Computed values

* reaction MoH2(Cp)* → MoH2* + (Cp)* on Mo(111): harmonic transition-state theory on optB88-vdW//rev-vdW-DF2 (remark: the same calculation in rev-vdW-DF2 missed its lab check on barriers) log10(k$_f$/s⁻¹) at 200 °C 4.3, log10(k$_f$/s⁻¹) at 300 °C 5.7, log10(k$_f$/s⁻¹) at 400 °C 6.8, log10 of the reverse rate constant in s⁻¹ at 300 °C, per site at unit coverages 5.4
* reaction Ru(EtCp)(dmpd)* → Ru(cyclo[C(CHCH3)CHCHCHCH])(dmpd)* + H* on Ru(0001) precovered with 1.3 (EtCp) per nm², 1.59 nm² cell, dmpd: 2,4-dimethylpentadienyl: harmonic transition-state theory on r2SCAN+rVV10//rev-vdW-DF2 (remark: the same calculation in rev-vdW-DF2 missed its lab check on clean surfaces' barriers; may be too fast, as any rise to the separated fragments isn't counted) log10(k$_f$/s⁻¹) at 200 °C 9.6, log10(k$_f$/s⁻¹) at 300 °C 10.2, log10(k$_f$/s⁻¹) at 400 °C 10.7
* CCH$_2$CH$_2$CCCH$_2$CHC* dissociation into CH$_2$CCCH$_2$CHC* and CH$_2$C* on Ir(211): harmonic transition-state theory on RPBE//rev-vdW-DF2 log10(k$_f$/s⁻¹) at 200 °C -3.8, log10(k$_f$/s⁻¹) at 300 °C -0.7, log10(k$_f$/s⁻¹) at 400 °C 1.6, log10 of the reverse rate constant in s⁻¹ at 300 °C, per site at unit coverages -0.3
* the reaction CH3CH2CH2* → CH3CH2CH* + H* on Rh(111): harmonic transition-state theory on r2SCAN+rVV10//rev-vdW-DF2 (remark: the same calculation in rev-vdW-DF2 missed its lab check on barriers; the slab's lower magnetic state isn't used) log10(k$_f$/s⁻¹) at 200 °C 11.2, log10(k$_f$/s⁻¹) at 300 °C 11.6, log10(k$_f$/s⁻¹) at 400 °C 11.8, log10 of the reverse rate constant in s⁻¹ at 300 °C, per site at unit coverages 6.7